First-principles data

[DD-RSH-CAM with spin-orbit coupling] Lu3O4I (Cmcm): calculated excess of the least direct gap over the band gap by DD-RSH-CAM = 0.15 eV
[DD-RSH-CAM with spin-orbit coupling] hexagonal K3As (potassium arsenide) (P6_3/mmc, no. 194): calculated excess of the least direct gap over the band gap by DD-RSH-CAM = 0.00 eV
[DD-RSH-CAM with spin-orbit coupling] tetragonal (NH4)2(Br2)Br2 (I4/mmm, no. 139): calculated excess of the least direct gap over the band gap by DD-RSH-CAM = 0.00 eV
[DD-RSH-CAM with spin-orbit coupling] matlockite (lead chlorofluoride) (P4/nmm, no. 129): calculated excess of the least direct gap over the band gap by DD-RSH-CAM = 0.13 eV
[DD-RSH-CAM] monoclinic sodium azide: calculated excess of the least direct gap over the band gap by DD-RSH-CAM = 0.50 eV
[DD-RSH-CAM with spin-orbit coupling] rhombohedral Tl3SbS3 (R3m, no. 160): calculated excess of the least direct gap over the band gap by DD-RSH-CAM = 0.10 eV
[DD-RSH-CAM with spin-orbit coupling] orthorhombic Sr3SnSe4 (Fmm2, no. 42): calculated excess of the least direct gap over the band gap by DD-RSH-CAM = 0.04 eV
[DD-RSH-CAM with spin-orbit coupling] Rb2InH2(BH4) (P21/m): calculated excess of the least direct gap over the band gap by DD-RSH-CAM = 0.00 eV
[DD-RSH-CAM] monoclinic Li4SiO4 (lithium orthosilicate) (Cm, no. 8): calculated excess of the least direct gap over the band gap by DD-RSH-CAM = 0.57 eV
[DD-RSH-CAM with spin-orbit coupling] AgHgAsS3 (Cc): calculated excess of the least direct gap over the band gap by DD-RSH-CAM = 0.19 eV
[DD-RSH-CAM] triclinic LiHSO4 (lithium hydrogen sulfate) (P1, no. 1): calculated excess of the least direct gap over the band gap by DD-RSH-CAM = 0.14 eV
[DD-RSH-CAM] monoclinic Mg(ClO4)2·4H2O (C2/m, no. 12): calculated excess of the least direct gap over the band gap by DD-RSH-CAM = 0.12 eV
[DD-RSH-CAM with spin-orbit coupling] pyrite-type MgTe2 (Pa-3): calculated excess of the least direct gap over the band gap by DD-RSH-CAM = 0.00 eV
[DD-RSH-CAM with spin-orbit coupling] PbHf2O5 (C2/m): calculated excess of the least direct gap over the band gap by DD-RSH-CAM = 0.17 eV
[DD-RSH-CAM with spin-orbit coupling] tetragonal Sr2InTaO6 (I4/m, no. 87): calculated excess of the least direct gap over the band gap by DD-RSH-CAM = 0.00 eV
[DD-RSH-CAM with spin-orbit coupling] triclinic Cu2ZnB2S5 (P1, no. 1): calculated excess of the least direct gap over the band gap by DD-RSH-CAM = 0.35 eV
[DD-RSH-CAM] K3P (P63/mmc): calculated excess of the least direct gap over the band gap by DD-RSH-CAM = 0.06 eV
[DD-RSH-CAM with spin-orbit coupling] orthorhombic LuBiO3 (Pna2_1, no. 33): calculated excess of the least direct gap over the band gap by DD-RSH-CAM = 0.13 eV
[DD-RSH-CAM with spin-orbit coupling] CdTe (cadmium telluride): calculated excess of the least direct gap over the band gap by DD-RSH-CAM = 0.00 eV
[DD-RSH-CAM with spin-orbit coupling] monoclinic Tl3BiCl6 (P2_1/c, no. 14): calculated excess of the least direct gap over the band gap by DD-RSH-CAM = 0.00 eV
[DD-RSH-CAM with spin-orbit coupling] monoclinic InSBr (indium sulfide bromide) (P2_1/m, no. 11): calculated excess of the least direct gap over the band gap by DD-RSH-CAM = 0.08 eV
[DD-RSH-CAM with spin-orbit coupling] gamma-CsPbI3 (Pnma): calculated excess of the least direct gap over the band gap by DD-RSH-CAM = 0.00 eV
[DD-RSH-CAM with spin-orbit coupling] tetragonal MgHgSiS4 (I-4, no. 82): calculated excess of the least direct gap over the band gap by DD-RSH-CAM = 0.44 eV
[DD-RSH-CAM] LiPO3 (I-42d): calculated excess of the least direct gap over the band gap by DD-RSH-CAM = 0.10 eV
[DD-RSH-CAM with spin-orbit coupling] tetragonal KAgH2 (I4/mcm, no. 140): calculated excess of the least direct gap over the band gap by DD-RSH-CAM = 1.83 eV
[DD-RSH-CAM with spin-orbit coupling] trigonal TlB2F7 (P3_1, no. 144): calculated excess of the least direct gap over the band gap by DD-RSH-CAM = 0.10 eV
[DD-RSH-CAM with spin-orbit coupling] rhombohedral CsCaCl3 (cesium calcium chloride) (R-3c, no. 167): calculated excess of the least direct gap over the band gap by DD-RSH-CAM = 0.00 eV
[DD-RSH-CAM with spin-orbit coupling] rhombohedral NaInS2 (R-3m, no. 166): calculated excess of the least direct gap over the band gap by DD-RSH-CAM = 0.24 eV
[DD-RSH-CAM with spin-orbit coupling] tetragonal ordered Cd0.5Zn0.5S (I-42d, no. 122): calculated excess of the least direct gap over the band gap by DD-RSH-CAM = 0.00 eV
[DD-RSH-CAM with spin-orbit coupling] monoclinic Na5GaGe2 (P2_1/m, no. 11): calculated excess of the least direct gap over the band gap by DD-RSH-CAM = 0.60 eV
[DD-RSH-CAM with spin-orbit coupling] tetragonal Li2BaAs2 (I4/mmm, no. 139): calculated excess of the least direct gap over the band gap by DD-RSH-CAM = 0.25 eV
[DD-RSH-CAM] tetragonal KAlH4 (potassium alanate) (I4_1/a, no. 88): calculated excess of the least direct gap over the band gap by DD-RSH-CAM = 0.30 eV